Computed values

r²SCAN0 predicts that TlBH4 [P42/nmc, tetragonal] has a magnetic moment per atom of 0.00 Bohr magnetons per atom.

r2SCAN meta-GGA predicts that CaAlSiO4F [C2/c, monoclinic] has a magnetic moment per atom of 0.00 Bohr magnetons per atom.

DFT (PBEsol) gives Sc5SbSe4 [Immm, orthorhombic] a magnetic moment per atom of 0.00 Bohr magnetons per atom.

r2SCAN meta-GGA gives CaTi4O9 [P4/n, tetragonal] a magnetic moment per atom of 0.00 Bohr magnetons per atom.

r²SCAN0 predicts that NaCaP [F-43m, cubic] has a magnetic moment per atom of 0.00 Bohr magnetons per atom.

r²SCANh gives Ca2ScTaO6 [P21/c] a magnetic moment per atom of 0.00 Bohr magnetons per atom.

r²SCAN+rVV10 predicts that Hg2SiF5 [P21/m, monoclinic] has a magnetic moment per atom of 0.00 Bohr magnetons per atom.

r2SCAN meta-GGA predicts that Sr2Rh5B4 [Fmmm, orthorhombic] has a magnetic moment per atom of 0.00 Bohr magnetons per atom.

r²SCAN+U gives BiFe(BO3)2 [R-3, rhombohedral] a magnetic moment per atom of 0.00 Bohr magnetons per atom.

r²SCAN+rVV10 predicts that ErHSe [P-6m2] (remark: 4f moments left out) has a magnetic moment per atom of 0.00 Bohr magnetons per atom.

r²SCAN+rVV10 predicts that K5CoO2Se [P4/mmm, tetragonal] has a magnetic moment per atom of 0.00 Bohr magnetons per atom.

r2SCAN meta-GGA predicts that SrPrCuGaO5 [Cc, monoclinic] (remark: 4f moments left out) has a magnetic moment per atom of 0.00 Bohr magnetons per atom.

r2SCAN meta-GGA gives Sr2PtZn3 [Fmmm, orthorhombic] a magnetic moment per atom of 0.00 Bohr magnetons per atom.

r2SCAN meta-GGA predicts that half-Heusler YAuPb has a magnetic moment per atom of 0.00 Bohr magnetons per atom.

r2SCAN meta-GGA predicts that CaIr2Ge2 [I4/mmm, tetragonal] has a magnetic moment per atom of 0.00 Bohr magnetons per atom.

r²SCAN+rVV10 predicts that KSnO2 [P-1, triclinic] has a magnetic moment per atom of 0.00 Bohr magnetons per atom.